Calculated properties

When monoclinic LiPS₃(110) surface [C2/m, no. 12] (t_film = 5.6 Å) is calculated with PBE0@PBE, the electron affinity is 3.55 eV.